Computed values

Within r2SCAN meta-GGA, an O atom (bonded to 1 In, 1 Ga and 2 Zn; to 1 Ga and 2 Zn without the defect; 3.81 Å from the defect) at interstitial H (charge -1; as a hydroxyl; nearest metals Zn at 2.2 Å, Ga at 2.4 Å, Ga at 2.6 Å, In at 2.7 Å and Ga at 3.1 Å) in amorphous InGaZnO4 (remark: such values missed their lab check; a learned potential made the glass; the structure isn't a minimum in HSE06; metals trap two of the electrons, and in HSE06 such forms are almost never as stable as charge +1; includes a lasting rearrangement of the glass) is found to have an oxygen-17 quadrupolar coupling C_Q of -4.35 MHz and an asymmetry η$_{Q}$ of the quadrupole coupling tensor of 0.79.